[r²SCAN] MgFe2 (Fd-3m, #227), substitutional copper impurity at the magnesium site (CuMg), sublattice concentration 1/8 (remark: doubtful): energy of substitution = 0.62 eV
[HSE06] GeSb2Te4 (R3m, #160), substitutional iron impurity at the germanium site (FeGe), sublattice concentration 1/4 (remark: doubtful: it includes the strain energy of another functional's geometry): energy of substitution = 0.39 eV